First-principles data

| compound | symmetry | case | functional | remark | result |
|---|---|---|---|---|---|
| NiAs-type BaO | No. 194 | -1% biaxial strain parallel to (10-10) | rigid-ion Morse (force field) | - | energy relative to the unstrained cell 1.305 meV/atom; mean in-plane stress, positive in tension -1.011 GPa |
| Ba2PtO2F2 | No. 139 | -1.2% biaxial strain parallel to (110) | MACE-MPA-0 (machine-learned potential) | - | energy relative to the unstrained cell 1.786 meV/atom; mean in-plane stress, positive in tension -1.337 GPa |
| HfTe5 | Cmcm | -1.5% uniaxial strain along [001] | rev-vdW-DF2 | - | energy relative to the unstrained cell 1.465 meV/atom; uniaxial stress, positive in tension -0.953 GPa |
| MgZn4O5 | Immm | +1% biaxial strain in the (001) plane | rigid-ion Morse (force field) | - | energy relative to the unstrained cell 2.092 meV/atom; mean in-plane stress, positive in tension 3.617 GPa |
| ZrS2I2 | P-1 | +1% biaxial strain in the (001) plane | r²SCAN+D3(BJ) | - | energy relative to the unstrained cell 1.141 meV/atom; mean in-plane stress, positive in tension 0.630 GPa |
| Sc2TiCu | P4/mmm | -0.5% uniaxial strain along [001] | PET-MAD-S 1.6 (machine-learned potential) | - | energy relative to the unstrained cell 0.095 meV/atom; uniaxial stress, positive in tension -0.309 GPa |
| HfOSe | No. 129 | -1.5% biaxial strain parallel to (110) | r2SCAN | - | energy relative to the unstrained cell 6.177 meV/atom; mean in-plane stress, positive in tension -4.536 GPa |
| La2Pd4GaAl3 | No. 115 | -3.6% uniaxial deformation along [001], cell otherwise fixed | MS-PBEl | doubtful | energy relative to the unstrained cell 11.36 meV/atom |
| Y2Au3Si | No. 25 | +0.5% biaxial strain parallel to (100) | MACE-MPA-0 (machine-learned potential) | - | energy relative to the unstrained cell 0.669 meV/atom; mean in-plane stress, positive in tension 1.004 GPa |
| NaAlSi | P4/nmm | +2% biaxial strain in the (001) plane, other dimensions held | PET-OMat-S (machine-learned potential) | - | energy relative to the unstrained cell 5.236 meV/atom; mean in-plane stress, positive in tension 1.935 GPa |
| Rb3CoH6 | No. 225 | +2.4% biaxial strain parallel to (111) | MS2 | - | energy relative to the unstrained cell 2.234 meV/atom; mean in-plane stress, positive in tension 1.018 GPa |
| In5Ga3Te8 | No. 6 | +1.5% biaxial strain parallel to (001) | PBEsol | doubtful | energy relative to the unstrained cell 3.437 meV/atom |